ZnCd$_2$Se$_3$(010) slab (Imm2), 18.9 Å film by HSE12 (remark: doubtful: it includes the strain energy of another functional's geometry) → surface energy 0.34 J/m2
Po (Pm-3m), (111) surface, 11.4 Å film by HSE06 hybrid DFT (remark: doubtful: it includes the strain energy of another functional's geometry) → surface energy 0.25 J/m2
RbNa2SbO4 (I-42m), (100) surface, 5.9 Å film by DFT (PBEsol) → surface energy 0.44 J/m2
Ru$_5$VTa$_2$(100) slab (Pbam), 10.7 Å film by BEEF-vdW (remark: doubtful: it includes the strain energy of another functional's geometry) → surface energy 2.95 J/m2
CuAu$_2$Ta(110) slab (P4mm), 10.1 Å film by MS-PBEl (remark: doubtful: it includes the strain energy of another functional's geometry) → surface energy 1.67 J/m2
Sc$_3$Sb$_2$S(10$\bar{1}$0) slab (P$\bar{3}$m1), 13.6 Å film by SevenNet-l3i5 (machine-learned potential) → surface energy 1.05 J/m2
MoTi$_4$HfN$_6$(100) slab (C2/m), 9.1 Å film by HSE06 hybrid DFT (remark: doubtful: it includes the strain energy of another functional's geometry) → surface energy 2.53 J/m2
PtCuAl (F-43m), (110) surface, 10.2 Å film by HSE06 hybrid DFT (remark: doubtful: it includes the strain energy of another functional's geometry) → surface energy 1.12 J/m2
Cu$_2$AgCa$_2$(010) slab (C2/c), 11.1 Å film by DFT-LDA (remark: doubtful: it includes the strain energy of another functional's geometry) → surface energy 0.94 J/m2
Al$_3$ZnSc$_3$Ge$_2$(10$\bar{1}$0) slab (P$\bar{6}$2m), 5.9 Å film by r2SCAN meta-GGA → surface energy 1.22 J/m2
ZnCu$_2$Au(110) slab (Pmm2), 4.3 Å film by MACE-MPA-0 (machine-learned potential) → surface energy 0.79 J/m2
CuNi$_5$(110) slab (P4/mmm), 3.5 Å film by SevenNet-0 (machine-learned potential) → surface energy 1.93 J/m2